DFT results

Hf$_{2}$SnN MAX phase [P6$_{3}$/mmc], (20-23)-oriented surface by r2SCAN => surface energy per unit area 1.4 J m-2
Sr$_{2}$Sc$_{2}$O$_{5}$ [C2/m] by r2SCAN+rVV10 => formation energy per atom -3.5 eV atom⁻¹
Sr$_{3}$Au$_{4}$Ga$_{4}$ [Immm], (114)-oriented surface by r2SCAN => work function Φ 3.4 eV
NaNi3O5 [P21/m] by r2SCAN => calculated E$_{gap}$ 0.3 eV
ScNi$_{5}$ [P6/mmm] by r2SCAN => total magnetic moment per atom 0.3 μB/atom
BiAsTe$_{3}$ [P2$_{1}$/m] by HSE06 => calculated E$_{g}$ (direct) 1.13 eV, calculated E$_{gap}$ with SO coupling 0.39 eV
Tb3Pt4Ga4 [Immm] by r2SCAN => formation energy per atom -1.1 eV atom⁻¹
AgBO$_{2}$ [Cc] by QSGW with the vertex => bandgap E$_{g}$ (QSGW + vertex) 4.43 eV, vertex-corrected QSGW direct band gap 4.52 eV
monazite-type LaAsO$_{4}$ [P2$_{1}$/c] by evGW0 => calculated E$_{gap}$ 7.8 eV
Sc$_{4}$Bi$_{3}$Se [Cmmm], neutral Se vacancy defect, Se-rich by r2SCAN+rVV10 => formation energy E$_{f}$ 4.8 eV
Fe$_{2}$Al [C2/m] by r2SCAN => formation energy per atom -0.2 eV atom⁻¹
Tl$_{2}$Pt$_{2}$O$_{7}$ pyrochlore by r2SCAN+rVV10 => theoretical density 11.55 g/cm3, energy relative to competing phases -162 meV/atom, cohesive energy E$_{c}$ 4.27 eV atom⁻¹
ordered Mg$_{0.5}$Cd$_{0.5}$SiAs$_{2}$ [I-4] by HSE06 => calculated E$_{g}$ (direct) 1.91 eV, calculated E$_{gap}$ with SO coupling 1.83 eV, theoretical density 4.32 g/cm3, energy relative to competing phases -2 meV/atom
In$_{17}$Al$_{6}$SbO$_{36}$ [P1] by HSE06 => calculated E$_{gap}$ with SO coupling 1.61 eV
La$_{2}$Pd$_{4}$GaGe$_{3}$ [P4mm], (001)-oriented surface by RPBE => adsorption energy of atomic hydrogen at the GGA-RPBE level -0.13 eV
Ni4GeB [C2/c] by r2SCAN => calculated E$_{gap}$ 0.0 eV
BaTa$_{4}$O$_{6}$ [P4/mmm] by HSE06 => total magnetic moment per atom 0.0 μB/atom
Pd$_{5}$Se [C2/m], (111)-oriented surface by r2SCAN => r²SCAN adsorption energy of H -0.69 eV, r²SCAN adsorption energy of S -1.70 eV, r2SCAN-calculated ΔΔE_ads(H − S) 1.01 eV
MgCN$_{2}$ [R-3m], (01-12)-oriented surface by r2SCAN+rVV10 => surface energy per unit area 0.7 J m-2
NaTi(CO$_{3}$)(PO$_{4}$) [P2$_{1}$] by r2SCAN+rVV10 => theoretical density 2.61 g/cm3, energy relative to competing phases 53 meV/atom, cohesive energy E$_{c}$ 5.78 eV atom⁻¹
V$_{2}$C [P-3m1] by r2SCAN => elongation ratio of the Wulff shape 1, flatness of the Wulff construction 1.04, fractional area of the dominant set of symmetry-equivalent faces on the Wulff polyhedron 63 %, weighted surface energy of the Wulff shape 2.82 J m-2, energy of formation of a 5 nm nanocrystal -0.307 eV atom⁻¹, degree of sphericity of the equilibrium crystal habit 0.90
Ag$_{2}$GeO$_{3}$ [P2$_{1}$2$_{1}$2$_{1}$] by HSE06 => calculated E$_{g}$ (direct) 1.33 eV
Sr3Ga2As4 [C2/c], (10-1) surface by r2SCAN => ionization energy 3.9 eV
Sr$_{5}$Ga$_{6}$O$_{14}$ [P2$_{1}$/c] by HSE06 => calculated E$_{gap}$ 4.8 eV